Simulation summary

According to DFT (r2SCAN), the (211) surface of Cd8O7Te [Fm-3m] (remark: perhaps lowered by a distortion) has a surface formation energy of 0.3 J/m².

According to r2SCAN+rVV10, the (100) surface of C9S [C2/m] has a surface formation energy of 0.2 J/m².